formula & system & method & remark & net areal density of Ir atoms added per cycle at 300 °C [atoms/nm²] & net areal density of Ir atoms added per cycle at 400 °C [atoms/nm²] \\
\hline
thermal ALD of Ir on Ir(111) from IrCl(CO)3, then chd & doses: 10 Pa for 2 s then 100 Pa for 10 s, with 5 s purges, chd: 1,3-cyclohexadiene & a mean-field microkinetic model on r²SCAN+rVV10//rev-vdW-DF2 (worse than guessing on published processes) & this model missed its lab check; the model has no sink for the precursor's carbon, so any that stays limits growth; unlimited, CVD-like growth from an endless supply of gas, with solid C favoured & 0.20 & 6.6 \\